Simulation summary

Task: estimate the r²SCAN result for trigonal LuCuS2 [P3m1].
Answer: energy separation between the two highest valence bands 0.00 eV